DFT results

formula & space group & case & functional & remark & A$_{iso}$(²⁵Mg) [MHz] & axial component b of the ²⁵Mg hyperfine tensor (A$_∥$ = A$_{iso}$ + 2b) [MHz] \\
\hline
Mg1 O1 & - & H$_\text{i}$–B$_\text{Mg}$, charge +1, spin 1/2, about Cs symmetry, nucleus: Mg with 6 O at 2.07 to 2.12 Å, 4.69 Å from the atom with the most spin & DD-PBE0 on HSE06 geometries & this charge is never the stable one; the isotropic part lacks core polarization & -5.97 & -0.60 \\
C & Fd$\bar{3}$m & Mg$_\text{C}$–Be$_\text{C}$, charge +1, spin 1/2, about Cs symmetry, nucleus: Mg with 1 Be at 1.91 Å and 8 C at 2.02 to 2.58 Å, part of the defect, 2.02 Å from the atom with the most spin & HSE & the isotropic part lacks core polarization & 4.68 & 3.34 \\
α-Al2O3 & R-3c & Ga on Al's site next to Mg on Al's site, charge +1, spin 1, about C1 symmetry, nucleus: Mg with 6 O at 1.94 to 2.34 Å, part of the defect, 2.34 Å from the atom with the most spin & HSE & the isotropic part lacks core polarization & 1.15 & -0.29 \\
hexagonal BN & - & N$_\text{B}$–Mg$_\text{B}$, at the measured lattice, charge 0, spin 1/2, about C1 symmetry, nucleus: Mg with 4 N at 1.88 to 2.20 Å, part of the defect, 2.83 Å from the atom with the most spin & PBEsol on HSE06 geometries & the isotropic part lacks core polarization & -2.81 & -0.41 \\
wurtzite GaN & P63mc & F on N's site next to Mg on Ga's site, charge 0, spin 1/2, about C1 symmetry, nucleus: Mg with 1 F at 1.99 Å and 3 N at 2.01 to 2.02 Å, part of the defect, 3.32 Å from the atom with the most spin & PBEsol on HSE06 geometries & this charge is never the stable one; the isotropic part lacks core polarization & -2.25 & -0.52 \\
4H-SiC & P6$_3$mc & complex of a vanadium dopant on a Si site and a Mg dopant on a Si site, 4H polytype, charge +1, spin 1, on the hexagonal site of Si and the quasi-cubic site of Si, about Cs symmetry, nucleus: Mg with 4 C at 2.09 to 2.16 Å, part of the defect, 2.12 Å from the atom with the most spin & r2SCAN on HSE06 geometries & the isotropic part lacks core polarization & 6.06 & 1.52 \\
HfO2 & Pca21 & Mg on Hf's site next to Ta on Hf's site, charge 0, spin 1/2, about C1 symmetry, nucleus: Mg with 7 O at 2.10 to 2.44 Å, part of the defect, 2.1 Å from the atom with the most spin & DD-PBE0 on HSE06 geometries & this charge is never the stable one; the electron may be partly the host's own; the isotropic part lacks core polarization & 2.71 & -0.24 \\